Calculated properties

formula, method, remark, "adsorption energy at the base of the step, with respect to an isolated atom (negative means binding) [eV]"
Ir monomer at a close-packed step on Ni(100), r2SCAN+rVV10, "this method missed its lab check on metal adatoms; the adatom is metastable, as it's lower once it enters or rearranges the surface", -6.595